{"compound": "SiGe3N4O2", "space_group": "P1", "method": "DFT-HSE06", "remark": "doubtful: it includes the strain energy of another functional's geometry", "energy of mixing from Si2N2O and Ge2N2O in the Cmc21 structure [meV/atom]": 1.803}
{"compound": "SiGeN2O", "space_group": "P21", "method": "PBE+D3(BJ)", "remark": "doubtful: it includes the strain energy of another functional's geometry", "energy of mixing from Si2N2O and Ge2N2O in the Cmc21 structure [meV/atom]": 2.992}
{"compound": "Si3GeN4O2", "space_group": "P1", "method": "SevenNet-l3i5 (machine-learned potential)", "energy of mixing from Si2N2O and Ge2N2O in the Cmc21 structure [meV/atom]": 7.206}